Formula & Symmetry & experiment & Method & Result \\
\hline
rhombohedral Cs1 O2 Tl1 & R$\bar{3}$m & - & r2SCAN meta-GGA & crystallographic density D$_{x}$ 8.37 g/cm^3; formation energy with respect to competing phases 26 meV atom⁻¹; E$_{coh}$ 3.16 eV per atom \\
tetragonal Fe1 Nb4 Si1 & P4/mcc & - & r2SCAN meta-GGA & crystallographic density D$_{x}$ 7.79 g/cm^3; formation energy with respect to competing phases 79 meV atom⁻¹; E$_{coh}$ 6.10 eV per atom; DOS at the Fermi level 0.91 per eV per atom \\
cubic perovskite rubidium lead tribromide & - & - & r2SCAN+rVV10 & crystallographic density D$_{x}$ 4.37 g/cm^3; formation energy with respect to competing phases 85 meV atom⁻¹; E$_{coh}$ 3.05 eV per atom \\
scheelite-type calcium molybdate & - & density = 4.34 g/cm³ (powellite, natural mineral, typical average) & r2SCAN meta-GGA & crystallographic density D$_{x}$ 4.27 g/cm^3; formation energy with respect to competing phases -186 meV atom⁻¹; E$_{coh}$ 5.93 eV per atom \\
tetragonal YOI (yttrium oxyiodide) & P4/nmm & - & r2SCAN+D4 & crystallographic density D$_{x}$ 5.36 g/cm^3; formation energy with respect to competing phases -113 meV atom⁻¹ \\
Tl2HgSnTe4 & I-42m & - & r2SCAN+rVV10 & crystallographic density D$_{x}$ 7.90 g/cm^3; formation energy with respect to competing phases -17 meV atom⁻¹; E$_{coh}$ 2.66 eV per atom \\
TlLaSe2 & R-3m & - & r2SCAN+rVV10 & crystallographic density D$_{x}$ 6.55 g/cm^3; formation energy with respect to competing phases -7 meV atom⁻¹; E$_{coh}$ 4.63 eV per atom \\
hexagonal As1 Cd1 K1 & P6$_{3}$/mmc & - & r2SCAN+rVV10 & crystallographic density D$_{x}$ 4.33 g/cm^3; formation energy with respect to competing phases 33 meV atom⁻¹; E$_{coh}$ 2.29 eV per atom \\
hexagonal Pt9 Sc5 Si7 & P$\bar{6}$ & - & r2SCAN meta-GGA & crystallographic density D$_{x}$ 10.80 g/cm^3; formation energy with respect to competing phases -24 meV atom⁻¹; E$_{coh}$ 6.14 eV per atom; DOS at the Fermi level 0.16 per eV per atom \\
hcp magnesium metal & P6$_{3}$/mmc & density = 1.74 g/cm³ (HCP, 298 K), cohesive energy = 1.53 eV per atom & r2SCAN meta-GGA & crystallographic density D$_{x}$ 1.80 g/cm^3; formation energy with respect to competing phases -1 meV atom⁻¹; E$_{coh}$ 1.71 eV per atom; DOS at the Fermi level 0.35 per eV per atom \\
trigonal Rb$_{2}$HfF$_{6}$ (rubidium hexafluorohafnate) & P$\bar{3}$m1 & - & r2SCAN+rVV10 & crystallographic density D$_{x}$ 5.18 g/cm^3; formation energy with respect to competing phases 6 meV atom⁻¹; E$_{coh}$ 5.26 eV per atom \\
BeTe & F-43m & density = 5.09 g/cm³, cohesive energy = 661 kJ/mol, or 3.43 eV per atom (heats of formation) & r2SCAN meta-GGA & crystallographic density D$_{x}$ 5.01 g/cm^3; formation energy with respect to competing phases -465 meV atom⁻¹; E$_{coh}$ 3.50 eV per atom \\